Calculated properties

RPBE//r2SCAN+rVV10 run on hydroxylated (101) surface of α-cristobalite SiO2 with 4.9 single silanol groups nm⁻², etch step (*O)3Si(OH) + HF(g) → (*O)3SiF + H2O(g) (HF replacing OH, with a neighbouring group of the surface as the proton's relay), 1.63 nm² surface cell (remark: r2SCAN+rVV10 missed its lab check on barriers) finished: reaction barrier with respect to the adsorbed reactant = 2.16 eV, transition state energy with respect to the separated reactants = 1.76 eV, activation energy of the reverse reaction, measured from the adsorbed products = 2.12 eV